DFT results

Within ωB97X-D3(BJ), RuH2(PF3)3 + Si2H6 → RuH2(SiH3)2(PF3)3 (gas phase, oxidative addition) is found to have a Hirshfeld partial charge on the Ru atom of the first reactant of 0.06 e, an interatomic distance of the second reactant's Si–Si bond involved in the reaction of 2.33 Å, a Si-Si Mayer bond order (reacting bond, second reactant) of 0.95 and a q(Si) (Hirshfeld, reacting atom of reactant 2) of 0.2 e.